DFT results

crystal	space group	theory	mean atomic volume [Å3/atom]
NiVY	P$\bar{4}$m2, #115	r²SCAN	17.3